rhombohedral La₂AsTe in R3̄m, #166, (112̄0) in-plane biaxial strain of +0.5%
functional: r²SCAN
c: 22.50 Å
ρ: 6.202 g cm⁻³
mean nearest-neighbour distance: 3.120 Å
shortest As–neighbor distance in the first coordination shell: 3.059 Å
d_max from As to its first coordination shell: 3.073 Å
lattice strain Δd/d_0 of the (112̄0) planes: -0.363 %

rhombohedral In₂S₂Te in R3m, #160
functional: r2SCAN+rVV10
remark: doubtful: two programs disagree under rVV10
c: 28.53 Å

trigonal Cd₂HgZn₃S₆ in P3m1, #156, (101̄0) in-plane biaxial strain of -2%
functional: r²SCAN
c: 19.36 Å
ρ: 5.116 g cm⁻³
mean nearest-neighbour distance: 2.378 Å
shortest Zn–neighbor distance in the first coordination shell: 2.298 Å
d_max from Zn to its first coordination shell: 2.404 Å
lattice strain Δd/d_0 of the (101̄0) planes: 2.127 %

AuCu3Li4 in P4/mmm
functional: r²SCAN
remark: doubtful: two programs disagree under PBEsol
c: 7.748 Å

rhombohedral BeTe (beryllium telluride) in R3̄m, #166
functional: r2SCAN+D3(BJ)
remark: doubtful: two programs disagree under rev-vdW-DF2
c: 20.82 Å

NaGaSe2 in R-3m
functional: r²SCAN
remark: doubtful
c: 20.72 Å

tetragonal KAg₂SbSe₄ in I4̄2m, #121, (100) in-plane biaxial strain of -0.5%
functional: r²SCAN
c: 8.968 Å
ρ: 4.990 g cm⁻³
mean nearest-neighbour distance: 2.652 Å
shortest K–neighbor distance in the first coordination shell: 3.338 Å
d_max from K to its first coordination shell: 3.338 Å
lattice strain Δd/d_0 of the (100) planes: 0.695 %

tetragonal La₃Zn₂Ga in P4/mmm, #123, (100) in-plane biaxial strain of +0.75%
functional: r²SCAN
c: 11.52 Å
ρ: 6.376 g cm⁻³
mean nearest-neighbour distance: 3.249 Å
shortest La–neighbor distance in the first coordination shell: 3.234 Å
d_max from La to its first coordination shell: 3.299 Å
lattice strain Δd/d_0 of the (100) planes: -0.852 %